[BEEF-vdW on rev-vdW-DF2 geometries] uncoated AlN(10-10) substrate, ordered monolayer of the sulfonic acid C4H10O3S (R-SO3H → RSO3* + H*, R = butyl, H* on a surface anion), 2-molecule cell, 2.59 molecules/nm² (remark: this kind of calculation missed its lab check; such changes were mostly too negative): vacuum level shift ΔE_vac on coating, excluding band bending = -0.29 eV
[r2SCAN ΔSCF on r2SCAN+rVV10 geometries] hydroxylated m-HfO2(-111) slab with 2.3 singly coordinated and 2.3 bridge-bonded OH groups per nm² of surface, C atom (in C16H40N4Ta; bonded to 3 H and C; one of 9 alike) of reacted Ta(NtBu)(NEt2)3 (turned into C16H40N4Ta (with H from the slab, on O)), surface concentration Γ = 0.57 nm⁻² (remark: not checked against measurements; other products may be lower): core-level C 1s binding-energy shift (relative to C bonded to 3 H and C in gaseous Ta(NtBu)(NEt2)3, a mean over 9 such atoms) = -0.08 eV, initial-state part of the C 1s shift (relative to C bonded to 3 H and C in gaseous Ta(NtBu)(NEt2)3, a mean over 9 such atoms) = 0.56 eV, final-state (screening) part of the C 1s shift (relative to C bonded to 3 H and C in gaseous Ta(NtBu)(NEt2)3, a mean over 9 such atoms) = -0.64 eV
[HISS] 4H-SiC (P63mc), Si on C's site next to interstitial O, on the quasi-cubic site of C, net spin 1 μB at charge +1 and 0 μB at charge 0 (remark: one charge is never the lowest (negative U); such values missed their lab check): photoluminescence linewidth at 0 K for recombination of a conduction-band electron with the defect in charge state +1 = 0.49 eV, emission bandwidth at 0 K for hole capture by a center of charge 0 = 0.40 eV
[HSE06] Co_Mo-V_Te defect pair in a free-standing 2H-MoTe2 monolayer (remark: the spin is unsure; may be a broken-symmetry spin state; such sites, shapes and spins missed their lab check): total spin magnetization for charge state +1 = 2 Bohr magnetons
[TASK] silicon vacancy close to the Si(001)/HfO2 interface, 4.6 Å into the Si from interface 2, the lower (001) face of Si against HfO2, at a site bonded to 4 Si (remark: one site in one model; shallow levels aren't counted; a nearby site is lower; a lower state of another sort isn't counted; the defect moves or rebonds away from this site): thermodynamically stable charge state with the Fermi level at the Si valence band maximum = 0.00 e, stable charge q with the Fermi energy at the bottom of the Si conduction band = -2 e
[HSE06 on r2SCAN geometries] a-Ga-Zn-O (cation ratio Ga:Zn = 1:5), Zn atom (bonded to 4 O; 3.56 Å from the defect) at an O vacancy holding one H (charge -1; as H on metal; the missing O was bonded to 1 Ga and 3 Zn; nearest metals Ga at 1.6 Å, Zn at 1.7 Å, Zn at 2.1 Å, Zn at 2.2 Å and Zn at 3.0 Å) (remark: such values missed their lab check; a learned potential made the glass; it may ionize in a larger cell; metals trap two of the electrons, and in HSE06 such forms are almost never as stable as charge +1): ⁶⁷Zn quadrupolar coupling constant C_Q = 34.1 MHz
[r2SCAN] amorphous In-Zn oxide (In:Zn = 1:2), Zn atom (bonded to 4 O; 3.59 Å from the defect) at an O vacancy holding one H (charge +1; as H on metal; the missing O was bonded to 2 In and 2 Zn; nearest metals Zn at 1.9 Å, In at 2.0 Å, Zn at 2.3 Å, In at 2.4 Å and Zn at 3.3 Å) (remark: such values missed their lab check; a learned potential made the glass): ⁶⁷Zn quadrupolar coupling constant C_Q = -15.6 MHz, EFG asymmetry parameter η = 0.59
[PBEsol] Pt (Fm-3m), kink in the A step (close-packed, with a square microfacet) on the (111) surface, unreconstructed, from the vicinal (659) surface with kinks 9.7 Å apart and terraces 9.1 Å wide, for the Pt atom with 8 neighbours within 3.32 Å: atomic shift from the bulk-truncated position perpendicular to the vicinal plane (positive toward the vacuum) = -0.13 Å, mean signed deviation of bond lengths from their bulk values = -1.1 %, occupied d-band center relative to the Fermi level = -2.69 eV